Simulation summary

| Formula | Symmetry | Case | Functional | Total magnetization of the cell [Bohr magnetons] | Largest single-site spin moment (m_max) [Bohr magnetons] |
|---|---|---|---|---|---|
| BaSr2CrF8 | P-1 | neutral antisite Ba on the Sr sublattice, 36-atom cell | r2SCAN+rVV10 | 12 | 3.277 |